Crystal, Symmetry, Functional, E_form [eV/atom], measured
NaO2, Pa-3, MACE-MPA-0 (machine-learned potential), -1.0, "NaO2 (cubic, Fm-3m): formation enthalpy = -260 kJ/mol (298 K)"